DFT results

formula & space group & system & method & remark & substitution energy [eV] \\
\hline
MoVS4 & P-6m2 & Sb substituting for V, 1 in 4 & rev-vdW-DF2 & - & 4.46 \\
B₃N₂P & P3m1 & point defect S_{N} (site 2 of 2), 1 of 8 replaced & MACE-MPA-0 (machine-learned potential) & - & 1.85 \\
CrN & I4/mmm & C substituting for N, 1 in 16 & DFT-PBEsol & - & 1.47 \\
zirconium titanium nitride ZrTi₂N₃ & P3̄m1 & point defect Ta_{Zr}, 1 of 4 replaced & DFT-PBEsol & doubtful: it includes the strain energy of another functional's geometry & 1.36 \\
niobium molybdenum sulfide NbMoS₄ & Cm & point defect P_{S} (site 3 of 4), 1 of 24 replaced & r²SCAN+rVV10 & doubtful: it includes the strain energy of another functional's geometry & 2.03 \\
strontium aluminum silicide SrAlSi & P6̄m2 & point defect In_{Al}, 1 of 8 replaced & LAK & doubtful: it includes the strain energy of another functional's geometry & 0.33 \\
ordered Mg₀.₅Cd₀.₅Te & P4̄m2 & point defect Ag_{Mg}, 1 of 8 replaced & PET-OMat-S (machine-learned potential) & - & 1.74 \\
ordered ZnTe₀.₂₅S₀.₇₅ & P4̄3m & point defect I_{Te}, 1 of 4 replaced & PET-OMat-S (machine-learned potential) & - & 0.63 \\
Nb-Al compound NbAl₅ & C2/c & point defect Zn_{Al} (next to 10 Al and 2 Nb), 1 of 30 replaced & DFT-PBE & doubtful: it includes the strain energy of another functional's geometry & 0.50 \\
Ca₂NCl & R3̄m & point defect Ge_{N}, 1 of 7 replaced & DFT-r2SCAN & - & 3.78 \\
Pb6S3SeTe2 & P2/m & Ag substituting for Pb (next to 4 S and 2 Te), 1 in 12 & MACE-MPA-0 (machine-learned potential) & - & 0.81 \\
Pb3S2Se & P-3m1 & Te substituting for Se, 1 in 4 & MACE-MPA-0 (machine-learned potential) & - & 0.51 \\
lithium cobalt oxide LiCo₂O₄ & Imma & point defect Na_{Li}, 1 of 4 replaced & DFT-PBEsol & - & 1.43 \\
Ge₃N₄ & I4̄3d & point defect C_{N}, 1 of 16 replaced & PBE+D3(BJ) & doubtful: it includes the strain energy of another functional's geometry & 2.28 \\
SiC & Cmc2₁ & point defect P_{C} (site 1 of 2), +2% (112̄0) epitaxial strain, dopant fraction 1/16 & PET-OMAD-S+D3(BJ) (machine-learned potential) & - & 1.16 \\
Cd2InVAs4 & I-4 & Tl substituting for Cd (site 2 of 2), 1 in 8 & PET-OMat-S (machine-learned potential) & - & 0.20 \\
ZnSnSi₂O₇ & C2 & point defect B_{Si}, 1 of 6 replaced & DFT-PBEsol & - & 3.85 \\
yttrium ruthenium boride YRu₃B₂ & P6/mmm & point defect Hf_{Y}, 1 of 6 replaced & DFT-PBEsol & - & 0.09 \\
NiAsSe & P213 & Te substituting for Se, 1 in 8 & MACE-MPA-0 (machine-learned potential) & - & 0.43 \\
Cs4CdAsP & R3m & Zn substituting for Cd, 1 in 4 & DFT-PBEsol & - & -0.22 \\
CSi₇ & R3m & point defect H_{C}, 1 of 4 replaced & DFT-PBE & doubtful: it includes the strain energy of another functional's geometry & -1.38 \\
NaGe₃P₃ & Pmc2₁ & point defect S_{P} (site 1 of 3), 1 of 12 replaced & DFT-PBEsol & doubtful: it includes the strain energy of another functional's geometry & 0.35 \\
yttrium scandium indium nitride Y₃Sc₂InN₆ & P3m1 & point defect Mg_{Y} (site 3 of 3), 1 of 9 replaced & PET-OMAD-S+D3(BJ) (machine-learned potential) & - & 2.62 \\
GaAl2N3 & Pm & In substituting for Ga (site 1 of 2), 1 in 4 & revPBE & doubtful: it includes the strain energy of another functional's geometry & 1.48 \\
ZrWSe₂Te₂ & P3m1 & point defect Sb_{Zr}, 1 of 4 replaced & rev-vdW-DF2 & - & 3.29 \\
lithium strontium titanium hydride LiSrTiH₆ & F4̄3m & vanadium substitutional on titanium, 1 of 4 replaced & DFT-PBEsol & - & 0.30 \\
ordered LiTa₀.₅Nb₀.₅O₃ & R3 & point defect Ti_{Ta}, 1 of 4 replaced & DFT (LDA) & doubtful: it includes the strain energy of another functional's geometry & 2.54 \\
indium gallium oxide InGaO₃ & P6₃/mmc & point defect Cd_{Ga}, 1 of 6 replaced & DFT-PBE & - & 3.65 \\
Sn₂SiGe₃ & P3m1 & point defect Sb_{Ge} (next to 1 Si and 3 Sn), 1 of 12 replaced & r²SCAN+SOC & doubtful: it includes the strain energy of another functional's geometry & 0.71 \\
Ag & Fm-3m & Au substituting for Ag, 1 in 27 & r²SCAN+rVV10 & - & -0.24 \\
tin arsenide Sn₄As₃ & R3̄m & point defect Sb_{As} (site 1 of 2), 1 of 12 replaced & optB88-vdW & doubtful: it includes the strain energy of another functional's geometry & 0.24 \\
ordered Sn₀.₃Ge₀.₄Si₀.₃ & Cm & point defect Al_{Si} (site 2 of 3), 1 of 9 replaced & LAK & doubtful: the k-mesh, or the interpolation on it, may be too coarse & 0.30 \\